{"compound": "trigonal HgSi₄C₄", "space_group": "P3m1", "method": "DFT (r2SCAN)", "magnetic moment [μB per atom]": 0.00}
{"compound": "MgBe2Si2", "space_group": "P-3m1", "method": "r2SCAN+rVV10", "magnetic moment [μB per atom]": 0.00}
{"compound": "trigonal CaGeSi₄", "space_group": "P-3m1", "method": "DFT (r2SCAN)", "magnetic moment [μB per atom]": 0.00}
{"compound": "orthorhombic TaSi₂", "space_group": "Fddd", "method": "DFT (r2SCAN)", "magnetic moment [μB per atom]": 0.00}
{"compound": "trigonal Tl₂SrSb₄Si₄O₂₀", "space_group": "P-31m", "method": "rev-vdW-DF2", "magnetic moment [μB per atom]": 0.00}
{"compound": "Bi2As2O5S", "space_group": "P-1", "method": "r2SCAN+D4", "magnetic moment [μB per atom]": 0.00}
{"compound": "hexagonal KV₆S₈", "space_group": "P-6", "method": "DFT (r2SCAN)", "magnetic moment [μB per atom]": 0.00}
{"compound": "monoclinic Zr₆AsS₄", "space_group": "C2/m", "method": "DFT (r2SCAN)", "remark": "the magnetic order is undecided", "magnetic moment [μB per atom]": 0.07}
{"compound": "orthorhombic Cr₃Al₂Ge₄", "space_group": "Fdd2", "method": "DFT (r2SCAN)", "magnetic moment [μB per atom]": 0.00}
{"compound": "orthorhombic Sc₂Ti₃O₉", "space_group": "Cmc2₁", "method": "DFT (r2SCAN)", "magnetic moment [μB per atom]": 0.00}
{"compound": "orthorhombic TiRu₂O₆", "space_group": "P2₁2₁2", "method": "DFT (r2SCAN)", "magnetic moment [μB per atom]": 0.00}
{"compound": "rhombohedral CrTi₃O₃N₃", "space_group": "R3", "method": "DFT (r2SCAN)", "magnetic moment [μB per atom]": 0.00}
{"compound": "orthorhombic CsHgScSe₃", "space_group": "Cmcm", "method": "HSEsol", "magnetic moment [μB per atom]": 0.00}
{"compound": "rhombohedral K₂Cu₃S₂Cl", "space_group": "R-3m", "method": "r2SCAN+rVV10", "magnetic moment [μB per atom]": 0.00}
{"compound": "Rb2BaPb2UO9", "space_group": "P-3c1", "method": "hybrid DFT (HSE06)", "magnetic moment [μB per atom]": 0.00}
{"compound": "tetragonal Sc₄AlN₄", "space_group": "I4/mmm", "method": "DFT (PBEsol)", "magnetic moment [μB per atom]": 0.00}
{"compound": "tetragonal CdZnSi₂P₄", "space_group": "I-4", "method": "hybrid DFT (HSE06)", "magnetic moment [μB per atom]": 0.00}
{"compound": "tetragonal FeCoB₂", "space_group": "I-4m2", "method": "DFT (r2SCAN)", "magnetic moment [μB per atom]": 0.47}
{"compound": "rhombohedral PbBiFeHfO₆", "space_group": "R3", "method": "r2SCAN+U", "magnetic moment [μB per atom]": 0.00}
{"compound": "tetragonal ZnCN₂", "space_group": "I-42d", "method": "r2SCAN+rVV10", "magnetic moment [μB per atom]": 0.00}
{"compound": "orthorhombic HgTa₂O₆", "space_group": "Pnma", "method": "DFT (r2SCAN)", "magnetic moment [μB per atom]": 0.00}
{"compound": "cubic Sr₆Mg₂₃In", "space_group": "Fm-3m", "method": "DFT (r2SCAN)", "magnetic moment [μB per atom]": 0.05}
{"compound": "NaCaNi2H6", "space_group": "Fm-3m", "method": "DFT (PBEsol)", "magnetic moment [μB per atom]": 0.00}
{"compound": "cubic SnN₂", "space_group": "Pa-3", "method": "DFT (r2SCAN)", "magnetic moment [μB per atom]": 0.00}
{"compound": "ZnTiO3", "space_group": "C2/m", "method": "DFT (r2SCAN)", "magnetic moment [μB per atom]": 0.00}
{"compound": "Li6B7C5", "space_group": "P-62m", "method": "DFT (PBEsol)", "magnetic moment [μB per atom]": 0.00}
{"compound": "cubic FeN", "space_group": "F-43m", "method": "DFT (r2SCAN)", "magnetic moment [μB per atom]": 0.00}
{"compound": "CuMoO4", "space_group": "C2/c", "method": "r2SCAN+U", "remark": "the magnetic order is undecided", "magnetic moment [μB per atom]": 0.17}
{"compound": "ZnSi7P2", "space_group": "R3m", "method": "hybrid DFT (HSE06)", "magnetic moment [μB per atom]": 0.00}
{"compound": "tetragonal Ag₃AuIn₂Ga₂Te₈", "space_group": "P-4", "method": "r2SCAN+rVV10", "magnetic moment [μB per atom]": 0.00}
{"compound": "SrNi2Sb4", "space_group": "I4/mmm", "method": "DFT (r2SCAN)", "magnetic moment [μB per atom]": 0.00}
{"compound": "hexagonal Zr₅Sn₃S", "space_group": "P6₃/mcm", "method": "DFT (r2SCAN)", "magnetic moment [μB per atom]": 0.00}